Calculated properties

- Pt<sub>3</sub>Hf<sub>2</sub>Mg<sub>2</sub> in R3m, rhombohedral, lead atom occupying a magnesium lattice site (PbMg) (13-fold site), 1 in every 8 substituted: DFT (LDA) density of states N(E) averaged over approximately E<sub>F</sub> ± 0.4 eV 0.447 states/eV per atom
- Ga<sub>2</sub>RuCa in R-3m, rhombohedral, neutral ruthenium vacancy (VRu), supercell of 32 atoms: DFT (r2SCAN) density of states N(E) averaged over approximately E<sub>F</sub> ± 0.4 eV 0.456 states/eV per atom
- AlNb<sub>8</sub> in Fmmm, orthorhombic, neutral niobium vacancy (VNb) (next to 1 Al and 13 Nb), supercell of 36 atoms: hybrid DFT (HSE06) density of states N(E) averaged over approximately E<sub>F</sub> ± 0.4 eV 0.840 states/eV per atom
- Pd<sub>3</sub>Hf in Pm-3m, cubic, neutral antisite palladium on the hafnium sublattice (PdHf), supercell of 32 atoms: hybrid DFT (HSE06) (remark: doubtful) density of states N(E) averaged over approximately E<sub>F</sub> ± 0.4 eV 0.173 states/eV per atom